Calculations on the neutral germanium vacancy (site 5 of 6) in Ge5Si [R3, #146] (supercell of 24 atoms, under silicon-rich conditions) with PET-OMat-S (machine-learned potential) yield a defect formation energy of 2.54 eV. Calculations on selenium at the sulfur position in Sb2STe2 [R3m, #160] (1 in every 7 substituted) with SevenNet-l3i5+D3(BJ) (machine-learned potential) yield a substitution energy of 0.06 eV. With r2SCAN meta-GGA, we obtain for the (11-20) surface of NbSi3C4 [R3m, #160] (6.3 Å slab) a nearest-neighbor distance averaged over all atoms of 1.841 Å, a slab thickness between the outermost nuclei of 4.877 Å and a minimum nearest-neighbour distance of 1.777 Å. Calculations on the (010) surface of Sc2Nb2AuAg [Cm, #8] (4.5 Å slab) with GGA-PBE yield a surface energy per unit area of 1.54 J/m^2. Calculations on the neutral silicon vacancy (site 4 of 4) in SiGe [P1, #1] (supercell of 32 atoms, under silicon-rich conditions) with GGA-PBEsol yield a defect formation energy of 2.54 eV. Calculations on a 2D sheet of Bi2InSbS6 [Cm, #8] (2-layer slab) with HSE06@PBE yield a calculated bandgap energy of 1.60 eV. With SevenNet-0 (machine-learned potential), we obtain for Cu2HfP2 [P-3m1, #164] a mean atomic volume of 15.4 Å3/atom. With r2SCAN meta-GGA, we obtain for the (100) surface of CaPd2Ge2 [I4/mmm, #139] (4.3 Å slab) an electronic density of states near the Fermi level (within about 0.2 eV) of 0.684 states/eV per atom. Calculations on a neutral boron-on-silicon antisite in Ti6BSi2 [P-62m, #189] (27-atom supercell, referenced to the pure elements) with SevenNet-0 (machine-learned potential) yield a defect formation energy of 1.32 eV. Calculations on Ti3WCN [Imm2, #44] with DFT-LDA yield an electronic density of states near the Fermi level (within about 0.4 eV) of 0.514 states/eV per atom. Calculations on Bi substituting for Te in Ga4TeSeS2 [P3m1] (1 in 4) with PBE+rVV10L (remark: doubtful: it includes the strain energy of another functional's geometry) yield a substitution energy of 0.96 eV. With MS2, we obtain for TaPbS2 [P6_3/mmc, #194] (remark: doubtful) an electronic density of states near the Fermi level (within about 0.4 eV) of 0.381 states/eV per atom. With GGA-PBE, we obtain for HfNiSi2 [Pmn2_1, #31] a lattice constant a of 3.866 Å, a cell length b of 5.693 Å, a c-axis lattice parameter of 5.170 Å, a calculated density of 8.562 g/cm3, a nearest-neighbor distance averaged over all atoms of 2.462 Å and a minimum nearest-neighbour distance of 2.373 Å. Calculations on Mg2CdHg2S5 [I-4m2] with PBE+D3 yield a lowest zone-center optical phonon frequency (negative if imaginary) of 22.47 cm^-1. With GGA-PBEsol, we obtain for gallium at the germanium position in Li4Ag2ZnGe [R3m, #160] (1 in every 4 substituted) a lattice constant a of 4.370 Å, a c-axis lattice parameter of 21.47 Å, an average of the 8 shortest interatomic distances from the doping site of 2.680 Å and a volume change per atom of 0.075 %. With GGA-PBE, we obtain for tin at the aluminum position (site 2 of 3) in CrAl3O6 [R3, #146] (1 in every 12 substituted) a lattice constant a of 4.924 Å, a c-axis lattice parameter of 13.42 Å, an average of the 6 shortest interatomic distances from the doping site of 2.078 Å and a volume change per atom of 3.684 %. With HSE06@PBE, we obtain for Zn2SnSiN4 [I-4] a calculated bandgap energy of 2.60 eV. With r2SCAN meta-GGA, we obtain for Na8CdSb3 [Cm, #8] (near configuration) (remark: doubtful: it includes the strain energy of another functional's geometry) a defect–defect interaction energy (negative if attractive) of -0.579 eV. Calculations on ScGaGeSiO7 [P1] with HSE06 hybrid DFT yield a calculated bandgap energy of 5.84 eV. Calculations on the (100) surface of Nb3B2 [P4/mbm] (9.2 Å film) with GGA-PBE yield an electronic density of states near the Fermi level (within about 0.2 eV) of 0.501 states/eV per atom. With GGA-PBE, we obtain for the neutral arsenic vacancy (site 1 of 4) in Ga4AlPAs4 [P1, #1] (30-atom supercell, referenced to the pure elements) (remark: doubtful) a defect formation energy of 3.60 eV. With PET-OMAD-S (machine-learned potential), we obtain for a neutral Se-on-W antisite (site 4 of 4) in W4Se7Te [Cm] (24-atom cell, from the pure elements) (remark: doubtful: it includes the strain energy of another functional's geometry) a defect formation energy of 3.90 eV. With GGA-PBE, we obtain for the (11-20) surface of MgScGaO4 [R3m, #160] (6.7 Å slab) an electron affinity of 2.77 eV. With PET-OMat-S (machine-learned potential), we obtain for a neutral silicon-on-germanium antisite (site 2 of 4) in Sn3Ge4Si5 [P3m1, #156] (36-atom supercell, referenced to the pure elements) a defect formation energy of 0.11 eV.